When the etch step SF6(g) → 3 F (each on 1 Si) + SF3 (on 1 Si) (SF6 breaking its S-F bond) on clean p(2×2)-reconstructed Si(100) surface with buckled dimers (1.18 nm² cell) is calculated with transition-state theory on r2SCAN+rVV10 (remark: not checked against measurements), the log10 of the rate of crossing the barrier in s⁻¹ (from the gas at 1 Torr, per free site, 25 °C) is 0.1, the log10 of the rate of crossing the barrier in s⁻¹ (from the gas at 1 Torr, per free site, 250 °C) is 1.4, the log10 of the rate of crossing the barrier in s⁻¹ (from the gas at 1 Torr, per free site, 600 °C) is 2.3, the log10 of the rate constant of crossing the barrier in s⁻¹ (from the adsorbed state, 25 °C) is 6.6, the log10 of the rate constant of crossing the barrier in s⁻¹ (from the adsorbed state, 250 °C) is 9.3 and the log10 of the rate constant of crossing the barrier in s⁻¹ (from the adsorbed state, 600 °C) is 10.8.
We ran transition-state theory on r2SCAN+rVV10 on the etch step (*O)2SiCl2 + HCl(g) → (*O)SiCl3 + *OH (HCl breaking the Si-O back bond; once the site has reacted with 1 HCl) on a-SiO2 (4.1 OH/nm²) (at the Si that starts bonded to O at 1.60, O at 1.61, Cl at 2.03 and Cl at 2.04 Å, whose 1.61 Å bond breaks, 1.45 nm² cell) (remark: this method missed its lab check on barriers; one patch of a glass that a learned potential made; one site of one small amorphous model; the surface is metastable, as it has a lower form) and found that its log10 of the rate of crossing the barrier in s⁻¹ (from the gas at 1 Torr, per free site, 25 °C) is -14.9, its log10 of the rate of crossing the barrier in s⁻¹ (from the gas at 1 Torr, per free site, 250 °C) is -7.6, its log10 of the rate of crossing the barrier in s⁻¹ (from the gas at 1 Torr, per free site, 600 °C) is -3.7, its log10 of the rate constant of crossing the barrier in s⁻¹ (from the adsorbed state, 25 °C) is -11.3, its log10 of the rate constant of crossing the barrier in s⁻¹ (from the adsorbed state, 250 °C) is -1.5 and its log10 of the rate constant of crossing the barrier in s⁻¹ (from the adsorbed state, 600 °C) is 3.7.